DFT results

Ta₅C₄N [No. 87] was studied in the RPA on formation and cohesion (on r²SCAN's orbitals), where its formation energy E_f at the RPA level equals -0.80 eV per atom and its RPA atomization energy per atom equals 8.15 eV per atom. Within the RPA on formation and cohesion (on r²SCAN's orbitals), Nb₃N₅ [No. 63] is found to have a formation energy E_f at the RPA level of -0.82 eV per atom and a RPA atomization energy per atom of 6.41 eV per atom. w-indium nitride was studied in the RPA on formation and cohesion (on r²SCAN's orbitals) (remark: from fcc In), where its formation energy E_f at the RPA level equals -0.04 eV per atom. As measured, it has a formation enthalpy of -4.6 kcal/mol (wurtzite, 298 K). MgNiCu [No. 74] was studied in the RPA on formation and cohesion (on r²SCAN's orbitals), where its formation energy E_f at the RPA level equals -0.15 eV per atom and its RPA atomization energy per atom equals 3.11 eV per atom. Within the RPA on formation and cohesion (on r²SCAN's orbitals), Mg₂NiRh [No. 225] is found to have a formation energy E_f at the RPA level of -0.32 eV per atom and a RPA atomization energy per atom of 3.48 eV per atom. KHf₂N₃ [No. 139] was studied in the RPA on formation and cohesion (on r²SCAN's orbitals), where its formation energy E_f at the RPA level equals -1.45 eV per atom. magnesium molybdate (MgMoO₄) [No. 2] was studied in the RPA on formation and cohesion (on r²SCAN's orbitals), where its formation energy E_f at the RPA level equals -2.37 eV per atom and its RPA atomization energy per atom equals 5.29 eV per atom. In experiments on MgMoO4 (C2/m), the formation enthalpy is -1400.8 kJ/mol (298 K). Pt2Mo-type VNi₂ was studied in the RPA on formation and cohesion (on r²SCAN's orbitals), where its formation energy E_f at the RPA level equals -0.22 eV per atom. θ-copper dialuminide was studied in the RPA on formation and cohesion (on r²SCAN's orbitals), where its formation energy E_f at the RPA level equals -0.15 eV per atom and its RPA atomization energy per atom equals 3.38 eV per atom. Experiment gives it a formation enthalpy of -40.2 kJ/mol (θ). AlB2-type niobium diboride [No. 191] was studied in the RPA on formation and cohesion (on r²SCAN's orbitals), where its formation energy E_f at the RPA level equals -0.74 eV per atom and its RPA atomization energy per atom equals 6.79 eV per atom. Experimentally, it has a formation enthalpy of -246.9 kJ/mol, or -0.853 eV/atom (hexagonal) and a cohesive energy of 7.05 eV per atom (hexagonal, atomization energy from thermochemical data at 298 K). Within the RPA on formation and cohesion (on r²SCAN's orbitals), TiRh [P4/mmm] (remark: from hcp Ti) is found to have a formation energy E_f at the RPA level of -0.74 eV per atom. Experiment gives TiRh (phase not stated) a formation enthalpy of -143 kJ/mol (calorimetry at 1400 K, high-temperature mixing calorimetry). InTe [R3m] was studied in the RPA on formation and cohesion (on r²SCAN's orbitals), where its formation energy E_f at the RPA level equals -0.41 eV per atom and its RPA atomization energy per atom equals 2.75 eV per atom. As measured, InTe (I4/mcm) has a formation enthalpy of -17.2 kcal/mol (298 K).